Formula & System & Functional & Remark & Result \\
\hline
silicon-rich amorphous SiN:H network in which H makes up 13% of the atoms (Si52N56H16 cell) & reaction Si-H + H2O → Si-OH + H2 of one molecule with one Si-H bond, at one 1.48 Å bond picked as typical, with the attacked Si bonded to 1 H, 2 N and 1 Si, and the leaving H to 1 Si, with the molecule beside it, before it reacts & r²SCAN+rVV10 & the glass is a bond-switching model & leaving-group distance d(Si–H_lg) at the attacked Si 1.48 Å; r(Si_attacked–O_molecule) 3.39 Å; O–H distance (O from the molecule, H the transferred atom) 0.97 Å; H–H distance between the leaving and transferred atoms 2.26 Å \\
amorphous hydrogenated silicon carbide (a-SiC:H) containing 42 at.% hydrogen (Si40C44H60 model) & reaction Si-H + H2 → Si-H + H2 of one molecule with one Si-H bond, at one 1.5 Å bond picked for a low product, with the attacked Si bonded to 1 H and 3 C, and the leaving H to 1 Si, with the molecule beside it, before it reacts & r²SCAN+rVV10 & the glass is a bond-switching model & leaving-group distance d(Si–H_lg) at the attacked Si 1.50 Å; distance between the attacked Si and the attacking H of the molecule 3.56 Å; distance d(H–H) between the molecule's attacking atom and the atom being transferred 0.75 Å; H–H distance between the leaving and transferred atoms 2.40 Å \\
a-SiCN:H with 39 at.% H (modeled as Si36N22C28H54) & reaction Si-H + HF → Si-F + H2 of one molecule with one Si-H bond, at one 1.49 Å bond picked for a low transition state, with the attacked Si bonded to 1 H, 2 N and 1 C, and the leaving H to 1 Si, at the transition state & r²SCAN+rVV10 & the glass is a bond-switching model; other bonds change too; the highest of 2 saddles & leaving-group distance d(Si–H_lg) at the attacked Si 2.64 Å; r(Si_attacked–F_molecule) 2.40 Å; F–H distance (F from the molecule, H the transferred atom) 2.10 Å; H–H distance between the leaving and transferred atoms 0.75 Å \\
hydrogenated amorphous silicon nitride (a-SiN:H, 20 at.% H, Si44N62H26 supercell) & reaction Si-H + H2O → Si-OH + H2 of one molecule with one Si-H bond, at one 1.47 Å bond picked as typical, with the attacked Si bonded to 1 H and 3 N, and the leaving H to 1 Si, with the molecule beside it, before it reacts & r²SCAN+rVV10 & the glass is a bond-switching model & leaving-group distance d(Si–H_lg) at the attacked Si 1.47 Å; r(Si_attacked–O_molecule) 3.45 Å; O–H distance (O from the molecule, H the transferred atom) 0.98 Å; H–H distance between the leaving and transferred atoms 3.57 Å \\